Simulation summary

optB88-vdW//r2SCAN+rVV10 run on Cu(111) (clean surface), reaction HfCp(NMe2)3 → C11H22HfN3* + H* (by C-H scission; HfCp(NMe2)3 = (cyclopentadienyl)tris(dimethylamido)hafnium) at a full inhibitor layer of benzenethiol (bound by PhSH → C6H5S* + ½ H2; 5.4 per nm²), slab cell with a surface area of 1.48 nm² (remark: not checked against measurements; a surface atom is drawn up, over an unknown barrier; from a constrained structure, not a true saddle; its electronic state is in doubt) finished: transition-state energy referenced to the reactants at infinite separation = 2.55 eV, reaction barrier from the adsorbed state = 3.45 eV, ΔE‡ shift of the TS level by the inhibitor (inhibited − uninhibited, best site on each) = 3.09 eV